Calculated properties

## reaction Ir(EtCp)(CO)2* → Ir(cyclo[C(CHCH3)CHCHCHCH])(CO)2* + H* on Ir(111) precovered with 5.6 NH per nm², 1.61 nm² cell
rev-vdW-DF2 results
remark: the layer has a lower arrangement that the search missed; the layer rearranges into a higher form than its reference, and a lower one may exist; the search may have missed a lower arrangement of the layer
transition-state C–H bond length for the bond being broken: 1.56 Å
magnitude of the TS imaginary frequency with the slab atoms held fixed: 616 cm-1
net Bader charge on the adsorbate in the activated complex: -0.51 e
change in forward activation energy on including zero-point energy: -0.19 eV

## reaction Rh(CH2CHCHCH2)(Cp)* → Rh(cyclo[CCHCHCHCH])(CH2CHCHCH2)* + H* on Rh(211) precovered with 7.3 CO per nm², 1.78 nm² cell
rev-vdW-DF2 results
transition-state C–H bond length for the bond being broken: 1.60 Å
magnitude of the TS imaginary frequency with the slab atoms held fixed: 967 cm-1
net Bader charge on the adsorbate in the activated complex: 0.38 e
change in forward activation energy on including zero-point energy: -0.24 eV

## elementary step (CH₃)₂NNH₂* → CH₃N(CH₂)NH₂* + H* on O-covered Ru(0001) with 9.8 preadsorbed O atoms per nm², 1.02 nm² of surface per periodic cell
rev-vdW-DF2 results
transition-state C–H bond length for the bond being broken: 1.92 Å
magnitude of the TS imaginary frequency with the slab atoms held fixed: 226 cm-1
net Bader charge on the adsorbate in the activated complex: 0.58 e
change in forward activation energy on including zero-point energy: -0.19 eV

## CH$_{3}$C(CH$_{2}$)O(a) → CH$_{2}$C(CH$_{2}$)O(a) + H(a) on the Pt(111) facet
rev-vdW-DF2 results
transition-state C–H bond length for the bond being broken: 1.45 Å
magnitude of the TS imaginary frequency with the slab atoms held fixed: 841 cm-1
net Bader charge on the adsorbate in the activated complex: -0.09 e
change in forward activation energy on including zero-point energy: -0.14 eV

## reaction Ti(N(CH3)2)2Cl2* → Ti(CH3NCH2)(N(CH3)2)Cl2* + H* on Al-terminated Al3Ti(110) precovered with 17.1 H per nm², 1.4 nm² cell
rev-vdW-DF2 results
remark: the barrier may be far too high, as the path may not begin at the reactant's lowest pose; the layer rearranges into a higher form than its reference, and a lower one may exist; the search may have missed a lower arrangement of the layer; the barrier may be too low, as DFT didn't follow the whole path
transition-state C–H bond length for the bond being broken: 1.81 Å
magnitude of the TS imaginary frequency with the slab atoms held fixed: 391 cm-1
net Bader charge on the adsorbate in the activated complex: -1.38 e
change in forward activation energy on including zero-point energy: -0.15 eV

## the reaction CH3CH* → CH2CH* + H* on Al-terminated D023-ZrAl3(110)
rev-vdW-DF2 results
transition-state C–H bond length for the bond being broken: 1.56 Å
magnitude of the TS imaginary frequency with the slab atoms held fixed: 1070 cm-1
net Bader charge on the adsorbate in the activated complex: -1.57 e
change in forward activation energy on including zero-point energy: -0.15 eV

## H transfer from adsorbed CH$_{3}$CH(CH$_{3}$)NCH to the Ni/Si-terminated NiSi(010) surface (unit cell with b < a < c) to give CH$_{3}$C(CH$_{3}$)NCH* and H*
rev-vdW-DF2 results
transition-state C–H bond length for the bond being broken: 1.54 Å
magnitude of the TS imaginary frequency with the slab atoms held fixed: 680 cm-1
net Bader charge on the adsorbate in the activated complex: -1.59 e
change in forward activation energy on including zero-point energy: -0.19 eV

## CHNH$_{2}$* dissociating to CNH$_{2}$* + H* on Al/Cu-terminated θ-CuAl$_{2}$(101)
rev-vdW-DF2 results
transition-state C–H bond length for the bond being broken: 1.62 Å
magnitude of the TS imaginary frequency with the slab atoms held fixed: 554 cm-1
net Bader charge on the adsorbate in the activated complex: -1.28 e
change in forward activation energy on including zero-point energy: -0.18 eV

## the reaction CH3CH2CH* → CH3CH2C* + H* on Si-terminated HfSi(210) (axes b < c < a)
rev-vdW-DF2 results
transition-state C–H bond length for the bond being broken: 1.70 Å
magnitude of the TS imaginary frequency with the slab atoms held fixed: 1017 cm-1
net Bader charge on the adsorbate in the activated complex: -1.47 e
change in forward activation energy on including zero-point energy: -0.15 eV

## CH$_{4}$(ads) → CH$_{3}$(ads) + H(ads) on Al-terminated Al$_{3}$Ta(110) at a CH$_{3}$ precoverage of 8.6 nm⁻², 1.4 nm² cell
rev-vdW-DF2 results
remark: the layer has a lower arrangement that the search missed; the layer rearranges into a higher form than its reference, and a lower one may exist
transition-state C–H bond length for the bond being broken: 1.50 Å
magnitude of the TS imaginary frequency with the slab atoms held fixed: 979 cm-1
change in forward activation energy on including zero-point energy: -0.09 eV

## the reaction Mo((CH3)3CN)2(N(CH3)2)2* → Mo((CH3)3CN)2(CH3NCH2)(N(CH3)2)* + H* on Mo(321) precovered with 7.8 O per nm², 1.67 nm² cell
rev-vdW-DF2 results
remark: the layer rearranges into a higher form than its reference, and a lower one may exist
transition-state C–H bond length for the bond being broken: 1.56 Å
magnitude of the TS imaginary frequency with the slab atoms held fixed: 1002 cm-1
net Bader charge on the adsorbate in the activated complex: -1.36 e
change in forward activation energy on including zero-point energy: -0.19 eV

## CHCCC* → CCCC* + H* on Al/Ru-terminated RuAl(110)
rev-vdW-DF2 results
transition-state C–H bond length for the bond being broken: 1.56 Å
magnitude of the TS imaginary frequency with the slab atoms held fixed: 906 cm-1
net Bader charge on the adsorbate in the activated complex: -1.90 e
change in forward activation energy on including zero-point energy: -0.13 eV

## reaction Sc(acac)3* → Sc(CH3C(O)CHC(CH2)O)(acac)2* + H* on Al/Sc-terminated Al3Sc(111) precovered with 3.4 C2H5 per nm², 2.03 nm² cell, acac: acetylacetonate
rev-vdW-DF2 results
transition-state C–H bond length for the bond being broken: 1.53 Å
magnitude of the TS imaginary frequency with the slab atoms held fixed: 1215 cm-1
net Bader charge on the adsorbate in the activated complex: -2.96 e
change in forward activation energy on including zero-point energy: -0.18 eV